Calculations on a (1 0 0) slab of sodalite-type Ca4Al6O12S in No. 217 with DFT-r2SCAN (remark: perhaps lowered by a distortion) yield a γ_surf of 1.62 J m⁻². Calculations on a (0 1 1) slab of Al2SnO5 in No. 63 with DFT-r2SCAN yield a γ_surf of 1.20 J m⁻². With DFT-r2SCAN, we obtain for a (10-11) slab of YZrCo7 in No. 166 a γ_surf of 2.04 J m⁻². With DFT-r2SCAN, we obtain for a (0 0 1) slab of OsSi15C16 in No. 8 (remark: may be polar) a γ_surf of 2.49 J m⁻². Calculations on a (1 1 -3) slab of SrRh3Sb2 in No. 12 with DFT-r2SCAN yield a γ_surf of 1.06 J m⁻². With DFT-r2SCAN, we obtain for a (2 1 0) slab of Ca7Ge3N2 in No. 139 a γ_surf of 0.61 J m⁻². With r2SCAN+U, we obtain for a (1 1 0) slab of pseudobrookite-type CoTi2O5 a γ_surf of 0.90 J m⁻². Calculations on the (201) surface of ScIrGe in Pnma with DFT-r2SCAN yield a γ_surf of 1.76 J m⁻². Calculations on a (0 1 1) slab of Hg8Zn3TiTe12 in No. 1 with r2SCAN+rVV10 yield a γ_surf of 0.30 J m⁻². Calculations on a (1 0 0) slab of TaVCo in No. 38 with DFT-r2SCAN yield a γ_surf of 2.91 J m⁻². Calculations on the (11-26) surface of CaCu3Se3 in R-3 with DFT-r2SCAN yield a γ_surf of 0.41 J m⁻². Calculations on a (01-18) slab of V6Fe7 in No. 166 with DFT-r2SCAN yield a γ_surf of 2.57 J m⁻².